We ran HSE06 on Rb2InBiI6 (R3, #146) and found that its theoretical band gap is 1.65 eV.

We ran HSE06 on a Ba2SrCa(110) slab (P4mm, #99) (6.8-Å-thick slab) and found that its theoretical band gap is 0.00 eV.

When the (11-20) surface of BaSrSeTe (R3m) (11.6 Å film) is calculated with HSEsol, the theoretical band gap is 2.20 eV.

When a K2ThAu2Te4(010) slab (C2/m, #12) (9.1-Å-thick slab) is calculated with HSEsol, the theoretical band gap is 1.53 eV.